GeLi2MoS6 (R3) | DFT-PBEsol | formation energy per atom -0.6 eV atom⁻¹